With r2SCAN, we obtain for N on O's site next to Nb on Zr's site in monoclinic ZrO2 [P21/c] (in its lowest form at each charge) (remark: not checked against measurements) a defect relaxation volume for q = 0 of -2.4 Å^3, a biaxial strain coefficient of the formation energy, (001) plane, tensile strain positive, charge state q = 0 of 67 meV/% and a slope of defect formation energy vs. axial tensile strain, uniaxial stress in the [100] direction, q = 0 of 14 meV/%.

With DD-r2SCAN, we obtain for the (N_i + Mn_Ga) complex in alpha-gallium mononitride (lowest-energy structure taken separately for each charge) (remark: not checked against measurements) a defect relaxation volume for q = 0 of 12.2 Å^3, a biaxial strain coefficient of the formation energy, (001) plane, tensile strain positive, charge state q = 0 of -293 meV/%, a dE_f/dε for uniaxial stress ∥ [100] (ε > 0 in tension, q = 0, min. over orientations) of -136 meV/% and a dE_f/dε for uniaxial stress ∥ [100] (ε > 0 in tension, q = 0, max. over orientations) of -24 meV/%.

Calculations on the (H_i + Hf_Al) complex in wurtzite aluminium nitride (lowest-energy structure taken separately for each charge) with DD-r2SCAN (remark: the pair may not be bound; not checked against measurements) yield a relaxation volume for q = +2, E_F at the VBM of 10.1 Å^3, a V_rel (q = +2, E_F = CBM) of 24.1 Å^3, a dΔE_f/dε for (001) in-plane biaxial strain (positive in tension), q = +2, ε_F = 0 at the VBM of -62 meV/%, a dE_f/dε for uniaxial stress ∥ [100] (ε > 0 in tension, q = +2, E_F = E_VBM, min. over orientations) of -26 meV/% and a max. dE_f/dε over orientations (uniaxial stress ∥ [100], tensile ε > 0, q = +2, E_F = E_VBM) of -20 meV/%.

Calculations on the (Be_C + Be_C) complex in cubic diamond (carbon) (lowest-energy structure taken separately for each charge) with r2SCAN yield a relaxation volume for q = -1, E_F at the VBM of 7.2 Å^3, a V_rel (q = -1, E_F = CBM) of 6.3 Å^3, a min. slope of formation energy vs. (001) biaxial tensile strain across orientational variants of the defect, q = -1, E_F = VBM of -387 meV/%, a maximum dE_f/dε over defect orientations for biaxial tensile strain in the (001) plane, q = -1, E_F at the VBM of -346 meV/%, a dE_f/dε for uniaxial stress ∥ [110] (ε > 0 in tension, q = -1, E_F = E_VBM, min. over orientations) of -303 meV/% and a max. dE_f/dε over orientations (uniaxial stress ∥ [110], tensile ε > 0, q = -1, E_F = E_VBM) of -79 meV/%.

Calculations on the (Hf_Al + Ca_La) complex in rhombohedral lanthanum aluminum oxide (lowest-energy structure taken separately for each charge) with r2SCAN (remark: rough, as the host's stress is far from linear; depends on the cell's size; not checked against measurements) yield a defect relaxation volume for q = 0 of 12.5 Å^3, a biaxial strain coefficient of the formation energy, (001) plane, tensile strain positive, charge state q = 0 of -93 meV/%, a dE_f/dε for uniaxial stress ∥ [100] (ε > 0 in tension, q = 0, min. over orientations) of -60 meV/% and a dE_f/dε for uniaxial stress ∥ [100] (ε > 0 in tension, q = 0, max. over orientations) of 18 meV/%.

With r2SCAN, we obtain for Bi on Si's site next to interstitial N in diamond cubic Si [Fd-3m] (in its lowest form at each charge) a relaxation volume for q = +2, E_F at the VBM of 23.0 Å^3, a V_rel (q = +2, E_F = CBM) of 17.3 Å^3, a min. slope of formation energy vs. (001) biaxial tensile strain across orientational variants of the defect, q = +2, E_F = VBM of -256 meV/%, a maximum dE_f/dε over defect orientations for biaxial tensile strain in the (001) plane, q = +2, E_F at the VBM of -15 meV/%, a dE_f/dε for uniaxial stress ∥ [110] (ε > 0 in tension, q = +2, E_F = E_VBM, min. over orientations) of -145 meV/% and a max. dE_f/dε over orientations (uniaxial stress ∥ [110], tensile ε > 0, q = +2, E_F = E_VBM) of 62 meV/%.

Calculations on Cl trapped at a vacancy of Si in Ni2Si [Pnma] (Cl next to 9 Ni) with r2SCAN (remark: rough, from a coarse k-mesh) yield an Ω_rel of 6.2 Å^3.

With DD-r2SCAN, we obtain for the (La_Hf + F_O) complex in ferroelectric orthorhombic hafnium dioxide (lowest-energy structure taken separately for each charge) (remark: not checked against measurements) a defect relaxation volume for q = 0 of 13.6 Å^3, a biaxial strain coefficient of the formation energy, (001) plane, tensile strain positive, charge state q = 0 of -272 meV/% and a slope of defect formation energy vs. axial tensile strain, uniaxial stress in the [100] direction, q = 0 of -83 meV/%.

With r2SCAN, we obtain for the (N_O + Al_Sc) complex in cubic scandium(III) oxide [Ia-3, No. 206] (lowest-energy structure taken separately for each charge) (remark: the pair may not be bound; not checked against measurements) a relaxation volume for q = -1, E_F at the VBM of -4.8 Å^3, a V_rel (q = -1, E_F = CBM) of -6.1 Å^3, a min. slope of formation energy vs. (001) biaxial tensile strain across orientational variants of the defect, q = -1, E_F = VBM of 58 meV/%, a maximum dE_f/dε over defect orientations for biaxial tensile strain in the (001) plane, q = -1, E_F at the VBM of 64 meV/%, a dE_f/dε for uniaxial stress ∥ [110] (ε > 0 in tension, q = -1, E_F = E_VBM, min. over orientations) of 7 meV/% and a max. dE_f/dε over orientations (uniaxial stress ∥ [110], tensile ε > 0, q = -1, E_F = E_VBM) of 37 meV/%.

With r2SCAN, we obtain for S hopping between interstitial positions in TiAlN2 [I4_1/amd, No. 141] (ground state S on a N site with the N kicked out, highest saddle point for 3D migration, S coordinated by 2 N, 1 Al and 1 Ti, host Al displaced from lattice sites) (remark: rough, from a coarse k-mesh) an Ω_rel of 22.6 Å^3.

With r2SCAN, we obtain for a vanadium-for-Si substitution adjacent to an As-for-Si substitution in 4H-carborundum (lowest-energy structure taken separately for each charge) (remark: not checked against measurements) a relaxation volume for q = +1, E_F at the VBM of 5.9 Å^3, a V_rel (q = +1, E_F = CBM) of 6.3 Å^3, a dΔE_f/dε for (001) in-plane biaxial strain (positive in tension), q = +1, ε_F = 0 at the VBM of -214 meV/%, a dE_f/dε for uniaxial stress ∥ [100] (ε > 0 in tension, q = +1, E_F = E_VBM, min. over orientations) of -96 meV/% and a max. dE_f/dε over orientations (uniaxial stress ∥ [100], tensile ε > 0, q = +1, E_F = E_VBM) of -80 meV/%.

With HSE06, we obtain for the (Sn_In + Be_In) complex in zinc-blende indium monophosphide [F-43m, No. 216] (lowest-energy structure taken separately for each charge) a defect relaxation volume for q = 0 of -25.1 Å^3, a (dE_f/dε_∥)_min over orientations, (001) biaxial strain, tension positive, q = 0 of 99 meV/%, a maximum dE_f/dε over defect orientations for biaxial tensile strain in the (001) plane, charge state 0 of 105 meV/%, a dE_f/dε for uniaxial stress ∥ [110] (ε > 0 in tension, q = 0, min. over orientations) of 48 meV/% and a dE_f/dε for uniaxial stress ∥ [110] (ε > 0 in tension, q = 0, max. over orientations) of 52 meV/%.

Calculations on the (H_i + Al_Si) complex in hafnium(IV) silicate (HfSiO4) [I4_1/amd, No. 141] (lowest-energy structure taken separately for each charge) with DD-r2SCAN (remark: not checked against measurements) yield a relaxation volume for q = +1, E_F at the VBM of 6.2 Å^3 and a V_rel (q = +1, E_F = CBM) of 10.1 Å^3.

Calculations on the (v_Ge + Sn_Ge) complex in rutile germanium oxide [P4_2/mnm, No. 136] (in the most stable geometry along its diffusion pathway) with HSE06 (remark: a rival form or path lies close; not checked against measurements) yield a relaxation volume for q = -4, E_F at the VBM of 19.1 Å^3 and a V_rel (q = -4, E_F = CBM) of -14.7 Å^3.

Calculations on the (v_Co + Re_Co) complex in hcp cobalt metal [P6_3/mmc, No. 194] (in the most stable geometry along its diffusion pathway) with PBEsol (remark: a rival form or path lies close; the same calculation in RPBE missed its lab check) yield an Ω_rel of -1.7 Å^3.

Calculations on the (P_Si + La_Zr) complex in zirconium(IV) silicate (ZrSiO4) [I4_1/amd, No. 141] (lowest-energy structure taken separately for each charge) with DD-r2SCAN (remark: not checked against measurements) yield a relaxation volume for q = +1, E_F at the VBM of 16.5 Å^3 and a V_rel (q = +1, E_F = CBM) of 20.8 Å^3.

With DD-r2SCAN, we obtain for the (Li_i + Si_As) complex in zinc-blende gallium monoarsenide (lowest-energy structure taken separately for each charge) a defect relaxation volume for q = 0 of 6.4 Å^3, a biaxial strain coefficient of the formation energy, (001) plane, tensile strain positive, charge state q = 0 of -34 meV/%, a dE_f/dε for uniaxial stress ∥ [110] (ε > 0 in tension, q = 0, min. over orientations) of -19 meV/% and a dE_f/dε for uniaxial stress ∥ [110] (ε > 0 in tension, q = 0, max. over orientations) of -14 meV/%.

With r2SCAN, we obtain for the K_i defect in cuprite (dicopper oxide) (in the most stable geometry along its diffusion pathway) (remark: a rival form or path lies close; not checked against measurements) a relaxation volume for q = +1, E_F at the VBM of 18.4 Å^3 and a V_rel (q = +1, E_F = CBM) of 21.3 Å^3.

With HSEsol, we obtain for the (Mg_Ga + Ca_Ga) complex in monoclinic gallia (lowest-energy structure taken separately for each charge) (remark: not checked against measurements) a defect relaxation volume for q = 0 of 15.7 Å^3, a biaxial strain coefficient of the formation energy, (001) plane, tensile strain positive, charge state q = 0 of -401 meV/% and a slope of defect formation energy vs. axial tensile strain, uniaxial stress in the [100] direction, q = 0 of -143 meV/%.

With HSE06, we obtain for the Ag_Ga defect in CuAu-type In0.5Ga0.5As (chemically ordered alloy, most stable configuration at every charge state) (remark: the spin is unsure; not checked against measurements) a defect relaxation volume for q = 0 of 4.7 Å^3, a biaxial strain coefficient of the formation energy, (001) plane, tensile strain positive, charge state q = 0 of -129 meV/% and a dE_f/dε for uniaxial stress along tetragonal [100], tension positive, charge state 0 of -63 meV/%.

Calculations on vanadium in an interstitial position in rutile tin(IV) oxide [P4_2/mnm, No. 136] (in the most stable geometry along its diffusion pathway) with r2SCAN (remark: not checked against measurements) yield a relaxation volume for q = +3, E_F at the VBM of 10.3 Å^3 and a V_rel (q = +3, E_F = CBM) of 36.0 Å^3.

With r2SCAN, we obtain for the (v_B + Y_B) complex in zinc-blende boron nitride (in the most stable geometry along its diffusion pathway) (remark: not checked against measurements) a relaxation volume for q = -3, E_F at the VBM of 20.7 Å^3 and a V_rel (q = -3, E_F = CBM) of 19.1 Å^3.

With r2SCAN, we obtain for the (Zn_i + Cu_Zn) complex in wurtzite zinc monoxide [P6_3mc, No. 186] (lowest-energy structure taken separately for each charge) (remark: not checked against measurements) a relaxation volume for q = +1, E_F at the VBM of 16.2 Å^3, a V_rel (q = +1, E_F = CBM) of 17.9 Å^3, a dΔE_f/dε for (001) in-plane biaxial strain (positive in tension), q = +1, ε_F = 0 at the VBM of -140 meV/%, a dE_f/dε for uniaxial stress ∥ [100] (ε > 0 in tension, q = +1, E_F = E_VBM, min. over orientations) of -42 meV/% and a max. dE_f/dε over orientations (uniaxial stress ∥ [100], tensile ε > 0, q = +1, E_F = E_VBM) of -26 meV/%.

Calculations on P on Si's site next to S on O's site in α-quartz SiO2 [P3221] (in its lowest form at each charge) with HSE06 (remark: the pair may not be bound; not checked against measurements) yield a relaxation volume for q = +2, E_F at the VBM of -3.0 Å^3 and a V_rel (q = +2, E_F = CBM) of 30.6 Å^3.

Calculations on the (O_i + Y_Al) complex in sapphire (aluminium oxide) (lowest-energy structure taken separately for each charge) with r2SCAN (remark: not checked against measurements) yield a defect relaxation volume for q = 0 of 23.2 Å^3, a biaxial strain coefficient of the formation energy, (001) plane, tensile strain positive, charge state q = 0 of -695 meV/%, a dE_f/dε for uniaxial stress ∥ [100] (ε > 0 in tension, q = 0, min. over orientations) of -370 meV/% and a dE_f/dε for uniaxial stress ∥ [100] (ε > 0 in tension, q = 0, max. over orientations) of -151 meV/%.

With r2SCAN, we obtain for one chlorine atom captured by a single vacancy in vanadium metal (V) [Im-3m, No. 229] (nearest neighbors of Cl: 10 V) (remark: run without spin, though r2SCAN would give the crystal moments; rough, from a coarse k-mesh) an Ω_rel of 1.5 Å^3.

With r2SCAN, we obtain for B bound to the Nb vacancy in Nb4N3 [I4/mmm, No. 139] (energetically most favorable Nb site, B adjacent to 5 Nb) (remark: rough, from a coarse k-mesh) an Ω_rel of 0.4 Å^3.

With HSE06, we obtain for the (P_Si + Mg_Si) complex in beta-trisilicon tetranitride (lowest-energy structure taken separately for each charge) (remark: not checked against measurements) a defect relaxation volume for q = 0 of 6.4 Å^3.

Calculations on the (Hf_La + Hf_La) complex in hexagonal lanthanum(III) oxide [P-3m1, No. 164] (lowest-energy structure taken separately for each charge) with DD-r2SCAN (remark: not checked against measurements) yield a defect relaxation volume for q = 0 of -5.8 Å^3, a biaxial strain coefficient of the formation energy, (001) plane, tensile strain positive, charge state q = 0 of 223 meV/%, a dE_f/dε for uniaxial stress ∥ [100] (ε > 0 in tension, q = 0, min. over orientations) of -52 meV/% and a dE_f/dε for uniaxial stress ∥ [100] (ε > 0 in tension, q = 0, max. over orientations) of 92 meV/%.

Calculations on the Sb_Zn defect in zinc-blende ZnTe (lowest-energy structure taken separately for each charge) with HSE06 (remark: not checked against measurements) yield a relaxation volume for q = +1, E_F at the VBM of 28.7 Å^3, a V_rel (q = +1, E_F = CBM) of 46.2 Å^3, a dΔE_f/dε for (001) in-plane biaxial strain (positive in tension), q = +1, ε_F = 0 at the VBM of -79 meV/% and a linear coefficient of E_f(ε) for uniaxial stress in the [110] direction, ε > 0 in tension, charge state +1, ε_F at the VBM of -39 meV/%.

With r2SCAN, we obtain for Cl hopping between interstitial positions in vanadium aluminium carbide (V2AlC) [P6_3/mmc, No. 194] (highest saddle for in-plane diffusion in (001), Cl coordinated by 3 V, 3 Al and 1 C) (remark: rough, from a coarse k-mesh) an Ω_rel of 16.8 Å^3.

Calculations on Zn on Al's site in zinc-blende AlAs [F-43m] (in its lowest form at each charge) with DD-r2SCAN (remark: not checked against measurements) yield a defect relaxation volume for q = 0 of 0.3 Å^3, a biaxial strain coefficient of the formation energy, (001) plane, tensile strain positive, charge state q = 0 of -1 meV/%, a dE_f/dε for uniaxial stress ∥ [110] (ε > 0 in tension, q = 0, min. over orientations) of -23 meV/% and a dE_f/dε for uniaxial stress ∥ [110] (ε > 0 in tension, q = 0, max. over orientations) of 21 meV/%.